r²SCAN predicts that NaCl-type LaTe (biaxially strained by -0.75% in the (110) plane) has a density of states N(E) averaged over approximately EF ± 0.2 eV of 0.674 states/eV per atom, a mean magnitude of the group velocity on the Fermi surface of 6.645 10⁵ m/s, an E_strained − E_unstrained of 1.122 meV atom⁻¹ and an avg. in-plane stress (+ = tension) of -0.697 GPa. GGA-PBEsol predicts that HfO6RuSr2 in I4/m has a density of states N(E) averaged over approximately EF ± 0.2 eV of 0.278 states/eV per atom, a spin polarization around the Fermi energy of -94.80 % and a highest spin moment of any atom of 1.381 μB.